Q: What does HSE06 give for LaCu4In (F-43m)?
A: The mean electron effective mass is 1.36 m_e.

Task: estimate the vdW-DF3-opt1 result for TaNbAsN (Pmm2).
Answer: density of states within about 0.2 eV of the Fermi level 0.166 states/eV per atom